monoclinic CuF2; optB88-vdW//rev-vdW-DF2 (remark: not checked against measurements; open d shells are described poorly without a U); ΔHf: -1.67 eV per atom; vs experimental value: formation enthalpy -128.8 kcal/mol, or -1.862 eV/atom (single crystal, 298.15 K, fluorine combustion calorimetry)
Sn on Ga's site with added H near the interface of amorphous HfO2 on amorphous InGaZnO4, 2.9 Å into the amorphous InGaZnO4 from interface 1; HSE06 hybrid DFT (remark: one site in one model; shallow levels aren't counted); thermodynamically stable charge state for all Fermi levels in the gap of amorphous InGaZnO4: 2 e
reaction Mo(cyclo[C(CHCH3)CHCHCHCHCH])(PhEt)* → Mo(PhEt)* + cyclo[C(CHCH3)CHCHCHCHCH]* on Mo(110), PhEt: ethylbenzene; rev-vdW-DF2 (remark: this method puts whole depositions too far uphill); reaction energy at infinite separation of the adsorbed species: -0.51 eV
interstitial hydrogen in amorphous indium gallium oxide (In:Ga = 1:2), averaged across sites; HSE06 + transition-state theory with r2SCAN prefactors (remark: a learned potential made the glass; not checked against measurements); common logarithm of the proton jump frequency in s⁻¹ from one O to another over the lowest barrier, charge state +1, at 100 °C: 3.8; common logarithm of the proton jump frequency in s⁻¹ from one O to another over the lowest barrier, charge state +1, at 250 °C: 6.1; common logarithm of the proton jump frequency in s⁻¹ from one O to another over the lowest barrier, charge state +1, at 400 °C: 7.6